Calculations on Ta$_{4}$Pd in Fmmm with PBEsol yield a N(E) within ~0.2 eV of E$_{F}$ of 1.033 states/eV per atom.
Calculations on RaCa2As2 in P-3m1 with HSE06 yield a computed VBM–CBM gap of 2.12 eV.
Calculations on In$_{4}$AlP$_{4}$Sb in Cm with MACE-MPA-0 (machine-learned potential) (remark: without LO-TO splitting) yield a maximum zone-center phonon frequency (no LO-TO splitting) of 406 cm⁻¹.
Calculations on a zinc-on-iron substitution in CaFeNiSi$_{2}$ in I-4m2 (1 of 5 replaced) with r2SCAN yield an energy of substitution of 0.17 eV.
Calculations on BaSrRu$_{2}$Te$_{2}$O$_{12}$ in C2 with LDA (remark: doubtful: it includes the strain energy of another functional's geometry) yield a heat of formation of -1.86 eV per atom.
With PET-OMat-S (machine-learned potential), we obtain for SnSi2Ge3C2 in Pmm2 a mean atomic volume of 16.5 A^3/atom.
With LDA, we obtain for a (110)-oriented Ga$_{2}$PSb surface in I-42d (16.3-Å-thick slab) an E$_{vac}$ − E$_{VBM}$ of 5.07 eV.
Calculations on a palladium-on-copper substitution in AuCu$_{2}$InSn$_{4}$ in P-3m1 (1 of 8 replaced) with SCAN (remark: doubtful: it includes the strain energy of another functional's geometry) yield an energy of substitution of -1.13 eV.
Calculations on a hafnium-on-bismuth substitution in kawazulite (Bi$_{2}$Te$_{2}$Se) (1 of 14 replaced) with r2SCAN+D3(BJ) yield a cell parameter a of 4.318 Å, a unit cell dimension c of 30.65 Å, an average bond length at the dopant site (6 nearest neighbors) of 2.813 Å and an atomic volume change ΔΩ/Ω$_{0}$ of -0.409 %.
With PET-OMat-S (machine-learned potential), we obtain for a neutral missing gallium atom (site 2 of 2) in Ag$_{2}$Ga$_{3}$Al$_{6}$ in R-3m (44-atom supercell, referenced to the pure elements) a defect formation enthalpy ΔH$_{f}$ of 0.36 eV.
With HSE06, we obtain for a neutral missing vanadium atom (next to 8 Ru and 6 V) in V$_{5}$Ru$_{6}$Si in Cmmm (periodic cell with 36 atoms) a N(E) within ~0.4 eV of E$_{F}$ of 0.598 states/eV per atom.
With PBEsol, we obtain for UCoP2 in P4/nmm a mean atomic volume of 15.0 A^3/atom.